Simulation summary

P42/nmc-phase Hf0.5Zr0.5O2 whose cation sites are 12.5% Pr and whose O sites are 3.12% vacant, the vacancies compensating the dopant, 0 GPa, Hf14Zr14Pr4O62 quasirandom supercell, single configuration
functional: r²SCAN+rVV10
remark: the tetragonal cell is distorted, and is tetragonal only on average
average transverse effective charge Z*T of Pr: 4.18 e
average transverse effective charge Z*T of Hf: 5.23 e
average transverse effective charge Z*T of Zr: 5.37 e
average transverse effective charge Z*T of O: -2.66 e